Computed values

Within BEEF-vdW on rescaled rev-vdW-DF2 geometries, a substitutional Ti impurity at a lattice site 0.7 Å beneath the (111) surface of Mo (remark: the same calculation in rev-vdW-DF2 missed its lab check on pure metals) is found to have a substitution energy (Ti taken from solid Ti, Mo returned to solid Mo) of -0.47 eV and a segregation energy (from the like site 5.2 Å deep, negative if this site is favored) of 0.09 eV. Within r²SCAN+rVV10 on rescaled rev-vdW-DF2 geometries, a substitutional Ir impurity at a lattice site 5.2 Å beneath the (110) surface of Rh (remark: the same calculation in rev-vdW-DF2 missed its lab check on pure metals) is found to have a substitution energy (Ir taken from solid Ir, Rh returned to solid Rh) of -0.06 eV. Within DFT-r2SCAN, Si_Cu in a-Cu₅₀Zr₅₀ (mean across local environments, one per site) (remark: not checked against measurements; a learned potential made the glass) is found to have a substitution energy (against bulk Si and bulk Cu) of -1.42 eV. Within RPBE on rescaled rev-vdW-DF2 geometries, Ge in place of one Ti atom 1.3 Å below the Si-terminated C49-TiSi2(021) surface (axes a < c < b, Ge relaxes off the site) (remark: the same calculation in rev-vdW-DF2 missed its lab check on pure metals; the real surface would probably be partly covered by its own adatoms; a host atom moved far off its site) is found to have a substitution energy (Ge taken from solid Ge, Ti returned to solid Ti) of 2.51 eV. Within RPBE on r²SCAN geometries, Re_Mo in a-MoN (mean across local environments, one per site) (remark: not checked against measurements; a learned potential made the glass) is found to have a substitution energy (against bulk Re and bulk Mo) of 1.00 eV. Within RPBE on r²SCAN geometries, Ga_Ta in a-Ru₃₇Ta₃₇N₂₆ (mean across local environments, one per site) (remark: not checked against measurements; a learned potential made the glass; only 2 sites gave a value) is found to have a substitution energy (against bulk Ga and bulk Ta) of 1.55 eV. Within DFT-r2SCAN, Sb_Ru in a-Ru₅₀Zr₅₀ (mean across local environments, one per site) (remark: not checked against measurements; a learned potential made the glass) is found to have a substitution energy (against bulk Sb and bulk Ru) of -0.52 eV. Ag on Ni's site in amorphous Ni50Ta50 (mean over sites) was studied in PBEsol on r²SCAN geometries (remark: not checked against measurements; a learned potential made the glass; only 2 sites gave a value), where its substitution energy (against bulk Ag and bulk Ni) equals 1.67 eV. Br substituted for one N atom in the top plane of the N-terminated ε-TaN(101̄1) surface (optimized geometry has Br off its nominal site) was studied in rev-vdW-DF2 (remark: this method missed its lab check on pure metals), where its substitution energy (Br taken from gaseous HBr minus ½ H2, N returned to gaseous NH3 minus 3/2 H2) equals -0.22 eV and its segregation energy (from the like site 4.8 Å deep, negative if this site is favored) equals -7.78 eV. Mg_Nb in a-NbN (mean across local environments, one per site) was studied in PBEsol on r²SCAN geometries (remark: not checked against measurements; a learned potential made the glass), where its substitution energy (against bulk Mg and bulk Nb) equals 0.74 eV. substitutional Rh at the Al site 4.9 Å below the Al/Sc-terminated Al₃Sc(111) surface was studied in r²SCAN+rVV10 on rescaled rev-vdW-DF2 geometries (remark: the same calculation in rev-vdW-DF2 missed its lab check on pure metals), where its substitution energy (Rh taken from solid Rh, Al returned to solid Al) equals -0.93 eV. substitutional Ir at the Al site 4.1 Å below the Al/Co-terminated CoAl(110) surface was studied in BEEF-vdW on rescaled rev-vdW-DF2 geometries (remark: the same calculation in rev-vdW-DF2 missed its lab check on pure metals), where its substitution energy (Ir taken from solid Ir, Al returned to solid Al) equals 2.30 eV. Within rev-vdW-DF2, a single Br impurity on a subsurface Ni site 1.7 Å deep in ferromagnetic Ni(100) (optimized geometry has Br off its nominal site) (remark: this method missed its lab check on pure metals; metastable, as the impurity lies over 1 eV lower away from the site) is found to have a substitution energy (Br taken from gaseous HBr minus ½ H2, Ni returned to ferromagnetic solid Ni) of 2.53 eV and a segregation energy (from the like site 5.2 Å deep, negative if this site is favored) of -0.03 eV. the TaSi₂(101̄2) slab with one Nb atom substituted at the Ta site 1.2 Å below its Si-terminated surface was studied in BEEF-vdW on rescaled rev-vdW-DF2 geometries (remark: the same calculation in rev-vdW-DF2 missed its lab check on pure metals), where its substitution energy (Nb taken from solid Nb, Ta returned to solid Ta) equals -0.26 eV and its segregation energy (from the like site 4.2 Å deep, negative if this site is favored) equals -0.04 eV. Within BEEF-vdW on rescaled rev-vdW-DF2 geometries, Pd in place of one Rh atom 4.3 Å below the Al/Rh-terminated RhAl(110) surface (remark: the same calculation in rev-vdW-DF2 missed its lab check on pure metals) is found to have a substitution energy (Pd taken from solid Pd, Rh returned to solid Rh) of 0.66 eV. Within rev-vdW-DF2, Ge in place of one Ni atom 0.1 Å below the Ni/Si-terminated NiSi(010) surface (axes b < a < c, Ge relaxes off the site) (remark: this method missed its lab check on pure metals) is found to have a substitution energy (Ge taken from solid Ge, Ni returned to ferromagnetic solid Ni) of 0.54 eV and a segregation energy (from the like site 5.0 Å deep, negative if this site is favored) of -2.59 eV. Within RPBE on r²SCAN geometries, Sb_Ru in a-Ru₅₀Ti₅₀ (mean across local environments, one per site) (remark: not checked against measurements; a learned potential made the glass) is found to have a substitution energy (against bulk Sb and bulk Ru) of 0.17 eV. B_Ti in a-TiB₂ (mean across local environments, one per site) was studied in PBEsol on r²SCAN geometries (remark: not checked against measurements; a learned potential made the glass), where its substitution energy (against bulk B and bulk Ti) equals 3.65 eV. Within r²SCAN+rVV10 on rescaled rev-vdW-DF2 geometries, the Si-terminated IrSi(011) slab with one Ir atom substituted for Si in its uppermost atomic plane (axes chosen so that b < a < c) (remark: the same calculation in rev-vdW-DF2 missed its lab check on pure metals) is found to have a substitution energy (Ir taken from solid Ir, Si returned to solid Si) of 2.77 eV. Mo substituting for one Co atom in the top layer of Co/Si-terminated CoSi₂(110) was studied in BEEF-vdW on rescaled rev-vdW-DF2 geometries (remark: the same calculation in rev-vdW-DF2 missed its lab check on pure metals), where its substitution energy (Mo taken from solid Mo, Co returned to ferromagnetic solid Co) equals 1.21 eV. Within PBEsol on r²SCAN geometries, Ge on Ru's site in amorphous Ru46W28N26 (mean over sites) (remark: not checked against measurements; a learned potential made the glass; only 2 sites gave a value) is found to have a substitution energy (against bulk Ge and bulk Ru) of -0.21 eV. one Ir atom in Ru(101̄0) (substitutional site, top surface layer) was studied in rev-vdW-DF2 (remark: this method missed its lab check on pure metals), where its substitution energy (Ir taken from solid Ir, Ru returned to solid Ru) equals -0.33 eV and its segregation energy (from the like site 4.6 Å deep, negative if this site is favored) equals -0.10 eV. Within rev-vdW-DF2, Rh in place of one Si atom 0.6 Å below the Si-terminated hexagonal MoSi2(10-11) surface (remark: this method missed its lab check on pure metals) is found to have a substitution energy (Rh taken from solid Rh, Si returned to solid Si) of 0.70 eV and a segregation energy (from the like site 4.5 Å deep, negative if this site is favored) of -0.69 eV. Within BEEF-vdW on rescaled rev-vdW-DF2 geometries, substitutional Rh at the Si site 3.4 Å below the Si/Ti-terminated TiSi(210) surface (setting with a > c > b) (remark: the same calculation in rev-vdW-DF2 missed its lab check on pure metals) is found to have a substitution energy (Rh taken from solid Rh, Si returned to solid Si) of 0.98 eV and a segregation energy (from the like site 5.0 Å deep, negative if this site is favored) of -0.07 eV.